First-principles data

| formula | space group | system | theory | remark | result |
|---|---|---|---|---|---|
| monoclinic Pt5Ni7 | P2 | - | MEAM (force field) | - | volume 13 Å³/atom |
| InS | Pnnm | +1.5% shear strain between [010] and [001] | DFT-PBEsol | - | hole mass (harmonic mean over directions) 0.322 m_e; energy relative to the unstrained cell 0.356 meV/atom; shear stress 0.336 GPa |
| orthorhombic AgC2N3 | Cmcm | - | HSE06+D3(BJ) | - | calculated band gap 4.0 eV |
| trigonal BaZn2As2 | P-3m1 | - | DFT-r2SCAN | - | formation energy -0.8 eV/atom |
| orthorhombic BaPbSn2O6 | Amm2 | +1% biaxial strain in the (001) plane | PET-OMat-S (machine-learned potential) | - | energy relative to the unstrained cell 1.972 meV/atom; mean in-plane stress, positive in tension 2.160 GPa |
| triclinic Li2PbMnCl6 | P-1 | spins 120° spiral | PBEsol+U | - | largest spin moment on one atom 4.444 μB; energy relative to the parallel start -1.219 meV per Mn atom |
| Hf3TiS8 | R-3m | - | rev-vdW-DF2 | - | calculated smallest direct gap 0.484 eV |
| trigonal Cd3Zn3Se5Te | P3m1 | +1.6% biaxial strain in the (0001) plane, other dimensions held | DFT-HSE06 | - | mean distance to the nearest neighbour 2.565 Å; shortest distance from Se to its first shell of neighbours 2.481 Å; longest distance from Se to its first shell of neighbours 2.679 Å |
| monoclinic C4H9AsO4S | Pc | - | r2SCAN+D4 | doubtful | electron effective mass 2.88 m_e |
| tetragonal RhNi5Cu4 | P4/mmm | - | PET-OMat-S (machine-learned potential) | without LO-TO splitting | highest zone-center phonon 277 cm-1 |
| orthorhombic Mg4SSe3 | Amm2 | +1.2% biaxial strain in the (001) plane | DFT-PBEsol | - | volume 25 Å³/atom |
| trigonal Zr2VS4Se2 | P3m1 | at 4 GPa | r2SCAN+D3(BJ) | - | magnetic moment 0.1 μB/atom |